Simulation summary

PBEsol on rescaled r2SCAN geometries run on cubic Mo (space group Im-3m, No. 229), substitutional-interstitial W-N pair (W on the Mo site), 108-site supercell, 2.17 Å apart, sharing 4 host neighbours, N beside 5 Mo (remark: not checked against measurements) finished: Eb (positive if bound) = -0.091 eV
r²SCAN run on hexagonal Ru (space group P63/mmc, No. 194), pair of boron and carbon interstitials, 96-site supercell, 1.78 Å apart, sharing 3 host neighbours, B beside 6 Ru, C beside 6 Ru (remark: not checked against measurements; may not be converged with the cell's size) finished: Eb (positive if bound) = -0.232 eV
r²SCAN run on cubic Co (space group Fm-3m, No. 225), Ti_Co–Ti_Co defect pair, 108-site supercell, 3.44 Å apart, on lattice sites 3.51 Å apart, sharing 4 host neighbours, parallel moments (remark: this method missed its lab check on indium's pairs in Cu and Ag; r2SCAN overstates cobalt's moment) finished: Eb (positive if bound) = 0.101 eV
r²SCAN run on orthorhombic NiSi (space group Pnma, No. 62), O–O complex, with each O sitting off-centre in its own Ni vacancy,, MnP type structure, 96-site supercell, 2.31 Å apart, on lattice sites 2.65 Å apart, sharing 1 host neighbour, each O beside 3 Si (remark: not checked against measurements; may include binding to the vacancy beside O) finished: Eb (positive if bound) = 1.547 eV
PBEsol on rescaled r2SCAN geometries run on cubic Cu (space group Fm-3m, No. 225), substitutional Ag-S pair (both on Cu sites), 108-site supercell, 2.79 Å apart, on lattice sites 2.53 Å apart, sharing no host neighbours (remark: the same calculation in r2SCAN missed its lab check on indium's pairs in Cu and Ag) finished: Eb (positive if bound) = 0.019 eV